{"compound": "rhombohedral CaPtF6 (calcium platinum fluoride)", "space_group": "R-3", "system": "element: F, hole: whole", "method": "r2SCAN, with a whole hole", "F K-edge energy at the first inflection point (full core hole) [eV]": 684.2, "full-core-hole first-peak position in F 1s XAS [eV]": 684.6, "σ_abs at the first F K-edge XAS peak (FCH) [Mb]": 0.663, "F K-edge XANES main peak position with a full core hole [eV]": 684.6}